Simulation summary

With r2SCAN+rVV10, we obtain for Ti3FeRu5Si3 (Imm2) (remark: doubtful: the gap is so narrow that the bands may be inverted) a mh* (harmonic average over directions) of 0.240 m₀.

With HISS, we obtain for a neutral antimony monovacancy in Hf₆Sb₂V (P31m, No. 157) (simulation box of 27 atoms) an electronic DOS in a window of about ±0.4 eV centered on the Fermi energy of 0.577 states/eV per atom.